DFT results

Formula	Space group	System	Theory	Remark	Result
Ga7P2As2Sb3	Cm	neutral Sb-on-P antisite (site 2 of 2), 28-atom cell, from the pure elements	DFT (PBEsol)	doubtful: it relaxed to a cell whose proportions differ from the given one's by over 8%	formation energy 0.6 eV
tetragonal LiZn$_2$GaSe$_4$	No. 121	gallium-site titanium (Ti$_\text{Ga}$), 1 in 4	r2SCAN meta-GGA	-	substitution energy -0.6 eV
hexagonal HfTa$_3$C$_2$	No. 194	neutral hafnium vacancy (V$_\text{Hf}$), 48-atom cell	DFT (PBEsol)	-	density of states within about 0.4 eV of the Fermi level 0.553 states/eV per atom
Fe5Si3	P63/mcm	In substituting for Fe (15-fold site), 1 in 20	r2SCAN+rVV10	-	substitution energy 1.8 eV
monoclinic Pt$_4$S$_3$Se$_3$Te$_2$	No. 8	two-dimensional crystal, 1 layer	r2SCAN+SOC	doubtful	ionization potential 5.3 eV
tetragonal NbPd$_2$Al$_3$ (101)	No. 123	14.1 Å film	r2SCAN meta-GGA	-	density of states within about 0.2 eV of the Fermi level 0.372 states/eV per atom
AgLiCdSiSe3S	P1	-	DFT (PBEsol)	-	volume 23 Å³ per atom
tetragonal Sc$_2$HfZr$_4$Ti	No. 123	neutral titanium antisite on the scandium site (Ti$_\text{Sc}$) (next to 4 Ti and 8 Zr), 32-atom cell, from the pure elements	r2SCAN+D3(BJ)-ATM	-	formation energy 0.1 eV
tetragonal Sr$_2$Pd$_4$GeAs$_3$	No. 115	neutral palladium vacancy (V$_\text{Pd}$) (site 1 of 3), 30-atom cell	DFT (PBEsol)	doubtful: it relaxed to a cell whose proportions differ from the given one's by over 8%	density of states within about 0.4 eV of the Fermi level 0.526 states/eV per atom
trigonal Mg$_3$Sc$_3$CuGe$_2$	No. 157	-	DFT (PBEsol)	-	density of states within about 0.4 eV of the Fermi level 0.478 states/eV per atom
tetragonal LiCu$_3$Cl$_4$	No. 121	-	r2SCAN meta-GGA	-	volume 19 Å³ per atom
L10 NiPt	P4/mmm	Mo substituting for Ni, 1 in 16	DFT (PBEsol)	-	density of states within about 0.4 eV of the Fermi level 1.436 states/eV per atom; spin polarisation near the Fermi level -30.85 %; net spin moment of the cell 12.73 μB; largest spin moment on one atom 0.682 μB